Computed values

r2SCAN meta-GGA run on rhombohedral Tl2Hf4N3 in R-3m finished: formation energy = -1.24 eV per atom
r2SCAN+rVV10 run on RbSc4B6O2 in R-3m finished: bulk modulus = 161 GPa
r2SCAN meta-GGA run on orthorhombic nickel aluminum oxide(110) slab in Imma finished: surface energy = 1.76 J/m²
r2SCAN meta-GGA run on tetragonal CuGa3P2Se2 in P-4m2 finished: electronic permittivity by r2SCAN = 9.42